Simulation summary

formula  symmetry  system  functional  strain energy per atom [meV atom⁻¹]  mean biaxial stress (tension positive) [GPa]
Mg$_{3}$Zn$_{5}$O$_{8}$  Pm, No. 6  +2% (001) biaxial strain, out-of-plane dimension fixed  WC  8.825  5.533